Simulation summary

MACE-MPA-0+D3(BJ) (machine-learned potential) predicts that MgCd2HgSeTe3 in Cm has a heat of formation of -0.4 eV per atom.
PET-MAD-S 1.6 (machine-learned potential) gives CsNaHgF₆ in P3m1, trigonal a heat of formation of -1.9 eV per atom.
PBEsol gives InCu in Pmma, orthorhombic a heat of formation of 0.1 eV per atom.
r2SCAN gives BaMgAu₂V₂O₈ in P3̄, trigonal a heat of formation of -2.2 eV per atom.
PBEsol+SOC gives HgSnAs2 in I-42d (remark: doubtful: it includes the strain energy of another functional's geometry) a heat of formation of 0.0 eV per atom.
r2SCAN+SOC predicts that AgTlSiSe₄ in I4̄, tetragonal has a heat of formation of -0.4 eV per atom.
HSE06 predicts that In₂SeCl₄ in I4/mmm, tetragonal has a heat of formation of -0.6 eV per atom.
PBEsol+D3(BJ) predicts that CaS3 in Aea2 has a heat of formation of -1.3 eV per atom.
PBEsol gives HfZrC in P3m1, trigonal a heat of formation of -0.7 eV per atom.
SCAN predicts that HfAuCoZn in F4̄3m, cubic (remark: not the ground state) has a heat of formation of -0.5 eV per atom.
rMS-RPBEl gives MgCd₂ZnS₃O in Pm, monoclinic (remark: doubtful: it includes the strain energy of another functional's geometry) a heat of formation of -0.9 eV per atom.
optPBE-vdW predicts that CuAlSe₂ in P4₂/m, tetragonal has a heat of formation of -0.6 eV per atom.
optPBE-vdW gives Cs2Mg2SbBi in P4mm a heat of formation of -0.6 eV per atom.
Experimentally, Sb2GeTe4 (phase not stated) has a formation enthalpy of -0.136 eV/atom. PBEsol gives Sb₂GeTe₄ in C2/m, monoclinic a heat of formation of -0.1 eV per atom.
AM05 predicts that Cu₂HgSnTe₂Se₂ in Fmm2, orthorhombic has a heat of formation of -0.2 eV per atom.
r2SCAN gives CaY2Ag2Au in I4mm a heat of formation of -0.5 eV per atom.
SCAN+rVV10 predicts that VGaF6 in R-3 (remark: doubtful: it includes the strain energy of another functional's geometry) has a heat of formation of -3.1 eV per atom.
r2SCAN predicts that Mg₅InGa in P4/mmm, tetragonal has a heat of formation of -0.1 eV per atom.
PBEsol predicts that HfZrTi₂N₄ in Pmmm, orthorhombic has a heat of formation of -1.9 eV per atom.
PBEsol predicts that ordered SrS₀.₂₅Se₀.₇₅ in P4/mmm, tetragonal has a heat of formation of -2.1 eV per atom.
r2SCAN-L predicts that Cu₂NiPt in P4/mmm, tetragonal has a heat of formation of -0.1 eV per atom.
MS1 predicts that GaB₃As₃Bi in P3m1, trigonal has a heat of formation of 0.3 eV per atom.
r2SCAN gives Ta₂Nb₂GeSi in P4mm, tetragonal a heat of formation of -0.4 eV per atom.
PET-OMat-S (machine-learned potential) predicts that Pt₃Ni₂Ag in P4/mmm, tetragonal has a heat of formation of -0.1 eV per atom.
PBEsol predicts that Na2Mg2Si2O7 in P-31m has a heat of formation of -2.6 eV per atom.
r2SCAN predicts that Ni₅In in P6̄2m, hexagonal (remark: doubtful) has a heat of formation of 0.0 eV per atom.
MACE-MPA-0 (machine-learned potential) predicts that ordered Rb₀.₅Na₀.₅O₃ in C2/m, monoclinic (remark: doubtful: it relaxed to a cell whose proportions differ from the given one's by over 8%) has a heat of formation of -0.8 eV per atom.
WC gives ordered InP₀.₈Sb₀.₂ in I4̄m2, tetragonal (remark: doubtful: it includes the strain energy of another functional's geometry) a heat of formation of -0.1 eV per atom.
LDA predicts that FeSc3N in Pm-3m has a heat of formation of -0.8 eV per atom.
PET-OMat-S (machine-learned potential) predicts that LaRuC2 in Cmcm has a heat of formation of -0.2 eV per atom.
r2SCAN predicts that Au₆BSn₂ in Fm3̄m, cubic has a heat of formation of 0.2 eV per atom.
r2SCAN gives TiPtAl5 in P4/mmm a heat of formation of -0.6 eV per atom.